First-principles data

| formula | case | functional | remark | result |
|---|---|---|---|---|
| the gas-phase reaction ZrCp2Cl2 → ZrCpCl2 + Cp | - | PBE0-D3(BJ) | not checked against measurements | ΔH$_{rxn}$ at 298 K 361.1 kJ mol⁻¹; molar reaction entropy at 298 K, 1 bar 222 J/(mol K) |
| one Al atom on defect-free freestanding single-layer 1T-HfSe$_{2}$ | - | rev-vdW-DF2 on r²SCAN+rVV10 geometries | the same calculation in r2SCAN+rVV10 missed its lab check; may not be converged | saddle-point energy for permeation relative to the free atom 0.15 eV |
| aqueous cleavage of the Hf-O bond of Hf(OH)3-OAl(OH)2(H2O) (a cluster model of doped or mixed HfO2) by HCl | 3 further explicit waters, etchant at 1 mol/L, its parts already together, a path on which the metal first binds the new group | LC-ωPBE-D3(BJ)/SMD//B3LYP-D4 | this method missed its lab check; the metal has fewer neighbors than in many solids, so may react far more easily than its film; the metal may hold too few waters; ωB97M-V's barriers on metals are below measured ones; forms with a further bridge, which can be much lower, were left out | effective activation Gibbs energy at 25 °C (maximum rise above the lowest preceding minimum, reactants included) 60.7 kJ mol⁻¹; log10 k (Eyring, per bond, k in s⁻¹, 25 °C, 1 M preassociated etchant) 2.2 |
| the reaction AlI2* → AlI* + I* on Al/Ni-terminated NiAl(110) | - | RPBE//rev-vdW-DF2 | - | forward activation barrier from the adsorbed reactant 0.12 eV |
| Hf$_{2}$Si$_{2}$O$_{5}$N$_{2}$ glass | reaction Si-N + NH3 → Si-NH2 + H-N of one molecule with one Si-N bond, at one 1.7 Å bond picked as typical, with the attacked Si bonded to 2 O and 2 N, and the leaving N to 3 Si at angles of 122° and 123° to the bond | r²SCAN+rVV10 | this method missed its lab check on reaction energies; a learned potential made the glass; other bonds change too; the search is unsure in glasses with a metal; the attacked bond doesn't fully break | E(product) − E(empty glass) − E(free molecule) 0.83 eV |
| wet-etch step in which aqueous H$_{2}$O$_{2}$ breaks the Ge-O bond of the GeO$_{2}$ cluster model Ge(OH)F$_{2}$-OGe(OH)$_{3}$ while keeping its own O-O bond | 3 further explicit waters, etchant at 1 mol/L, associative path | ωB97M-V/C-PCM//B3LYP-D4 | this method missed its lab check; the change with temperature is unreliable | log10 of the Eyring rate constant per bond (s⁻¹) at 80 °C and 1 M etchant 7.0 |
| [Y(HO$_{2}$)$_{2}$(OH)(H$_{2}$O)$_{3}$]⁰(aq) | distorted dodecahedral, singlet, ligand bound by 2 O and 2 OH, protonated at coordinated O ×2; ligand, in any protonation state: peroxide | ωB97M-V/SMD//B3LYP-D4 with no outer waters | - | IAO net charge q(Y) 1.37 e; avg. IAO charge on a bound HO$_{2}$ ligand -0.58 e; mean IAO partial charge on the H₂O ligands 0.14 e; hydroxide ligand IAO charge -0.62 e; q$_{IAO}$(most positive H) 0.432 e |
| Ni/Si-terminated NiSi(111) with adsorbed CH$_{3}$CHCHN(CH$_{3}$)CH$_{3}$ | - | detailed balance with unit sticking on r²SCAN+rVV10//rev-vdW-DF2 | the same calculation in rev-vdW-DF2 missed its lab check on binding energies | base-10 logarithm of the desorption rate constant in s⁻¹ at 200 °C -4.5; base-10 logarithm of the desorption rate constant in s⁻¹ at 300 °C -0.2; base-10 logarithm of the desorption rate constant in s⁻¹ at 400 °C 2.7 |